DFT results

compound; system; method; remark; surface preparation energy (distortion to the adsorption geometry) [eV]; E(adsorbate in adsorbed geometry) − E(relaxed free adsorbate) [eV]; interaction energy (E_int) of the distorted fragments, adsorbate and surface [eV]; nonlocal dispersion contribution to the adsorption energy [eV]; change in zero-point energy upon adsorption [eV]; maximum harmonic frequency of the adsorbate [cm-1]
HI adsorbed on α-cristobalite SiO₂(101) with a mixed termination of 2.4 trimethylsiloxy and 2.4 OH nm⁻²; undissociated, 0.61 molecules/nm²; r²SCAN+rVV10; one of several forms of this termination; 0.10; 0.01; -0.47; -0.24; 0.04; 2062